DFT results

With r²SCAN, we obtain for Au6BeSi (R-3) (no spin) an energy of formation of 0.06 eV per atom.